DFT results

Crystal; Method; Remark; Result
N diffusion along the Σ13 (31-40)[0001] symmetric tilt grain boundary in hcp Ru; DFT-r2SCAN; this method missed its lab check; "activation energy for diffusion along [0001] (including any defect formation energy) 0.54 eV; activation energy for diffusion along [5-720] (including any defect formation energy) 1.75 eV; change in diffusion activation energy from bulk to boundary (direction of lowest activation energy) -0.47 eV; effective boundary activation energy with segregation, Qgb + E_seg, minus the bulk activation energy (lowest-Q direction) -1.99 eV"
silicon diffusion in the Ir lattice; DFT-PBEsol; the same calculation in r2SCAN missed its lab check; Q (formation + migration) 3.60 eV
S diffusion along the bcc Mo Σ3[1-10](112) STGB; DFT-PBEsol; the same calculation in r2SCAN missed its lab check; "activation energy for diffusion along [1-10] (including any defect formation energy) 2.42 eV; activation energy for diffusion along [11-1] (including any defect formation energy) 2.49 eV; change in diffusion activation energy from bulk to boundary (direction of lowest activation energy) -0.69 eV; effective boundary activation energy with segregation, Qgb + E_seg, minus the bulk activation energy (lowest-Q direction) -1.22 eV"